First-principles data

formula, symmetry, system, theory, remark, result
La3BiO7, Cmcm, -, r²SCAN, -, E_f -2.93 eV/atom
BaCo2P2, I4/mmm, -, r²SCAN+rVV10, the magnetic order is undecided, maximum local magnetic moment 0.53 Bohr magnetons; spontaneous magnetization 0.13 T; absolute DOS spin polarization at EF 40 %; energy of the lowest non-ferromagnetic order relative to the ferromagnetic state 1 meV per magnetic atom
LaRh3B2, P6/mmm, -, r²SCAN, -, compression modulus 210 GPa
Sr2CuGa3, Fmmm, -, r²SCAN, -, maximum local magnetic moment 0.06 Bohr magnetons; spontaneous magnetization 0.00 T; absolute DOS spin polarization at EF 0.00 %; energy of the lowest non-ferromagnetic order relative to the ferromagnetic state -7 meV per magnetic atom
Mo3Se4, R-3, -, "r²SCAN, from the Fermi surface", -, mean plasma energy ħω_p 0.98 eV
ordered Hf0.25Zr0.75C, Pm-3m, -, r²SCAN, -, electron-phonon resistivity at 300 K 16.8 μΩ-cm
Au4HgIn3, Pmm2, (110) surface, r²SCAN+rVV10, -, γ_surf 0.80 J/m2
PrZnSbO, P4/nmm, temperature: 300, HSE, -, "lattice thermal conductivity along the c axis at 300 K (BTE, HSE06) 1.87 W/(m K)"
La2Al2Ge3, C2/m, -, r²SCAN, -, E_f -0.69 eV/atom
BeZnSi2P4, I-4, -, strained cells' stresses (r²SCAN), -, P-wave modulus (AMSET input) 186 GPa
Cs2Ga6Ge3Te14, P-3m1, -, r²SCAN+rVV10, -, net spin moment 0.00 μ_B/atom
Fe2GeO5, P-1, -, r²SCAN+U, -, mass density 4.95 g cm⁻³; ΔE vs. competing phases 28 meV per atom
ordered TiSb0.5P0.5, P63/mmc, -, r²SCAN, -, net spin moment 0.00 μ_B/atom
SrPt3As, P4mm, -, r²SCAN, -, mass density 12.83 g cm⁻³; ΔE vs. competing phases 27 meV per atom; E_coh 5.12 eV/atom; density of states at the Fermi level 0.62 per eV per atom
Ti2V4O9, P-3c1, -, Boltzmann equation in r²SCAN+U, -, "coherence fraction κC/κL at 300 K (r2SCAN+U, BTE) 4.09 %; mean phonon Γ/ω (r2SCAN+U, 300 K) 1.0 %"
Pr3NiGa, Pmc21, -, r²SCAN, -, E_f -0.33 eV/atom
AgAl3, Pmmn, -, r²SCAN, -, average volume per atom 16.2 Å³/atom
Y11Ag4In9, Cmmm, (110) surface, r²SCAN, -, E_vac − EF 3.28 eV
Mg2Ni3O5, Immm, -, r²SCAN+U, -, maximum local magnetic moment 1.68 Bohr magnetons; spontaneous magnetization 0.00 T; energy of the lowest non-ferromagnetic order relative to the ferromagnetic state -64 meV per magnetic atom
La5Ni2Al3, Cmcm, -, r²SCAN, -, mean imaginary relative permittivity ε″ due to interband transitions in the 800–2500 nm range 42.7; mean absorption cross section per unit volume of a small sphere in water at wavelengths from 700 to 1350 nm 4.9 μm² per μm³; mean absorption cross section per unit volume of a small sphere in water at wavelengths from 400 to 700 nm 16.9 μm² per μm³
Tb3ReB7, Cmcm, -, isotropic Eliashberg theory in r²SCAN, -, superconducting transition temperature from isotropic Eliashberg theory 2.7 K
Hg2BeTe3, Cmc21, -, r²SCAN, -, "maximum electromechanical coupling coefficient k_t² 0.1 %; d33,max 2.8 pC/N; highest longitudinal piezoelectric stress constant 0.11 C/m2; highest e31,f of a substrate-clamped film 0.12 C/m2; piezoelectric voltage coefficient g33 along the direction of its maximum 18.6 mV m/N; maximum energy harvesting figure of merit e31,f²/ε 0.1 GPa"
ordered BeTe0.75Se0.25, P-4m2, -, "AMSET without the carriers' screening of phonons (r²SCAN's bands fitted to HSE06's, with spin-orbit coupling)", -, "relative contribution of polar optical phonons to electron scattering in the pure crystal at 300 K 68 %; ratio of the maximum n-type power factor along the best axis to the worst-axis power factor at the same carrier concentration (AMSET, 300 K) 1.7; (S²σ)_max along the best-performing axis (n-type, T = 300 K, AMSET) 8.9 μW/(cm K²); AMSET n-type conductivity at 300 K for n = 10¹⁹ cm⁻³ 154 S/cm; electron drift mobility μ computed using AMSET at a carrier density of 10¹⁹ cm⁻³ and 300 K 96 cm² V⁻¹ s⁻¹"
Ge2SeS2, Cc, -, a fit to the RPA's screening (on r²SCAN's bands), -, reciprocal screening length 1.14 Å⁻¹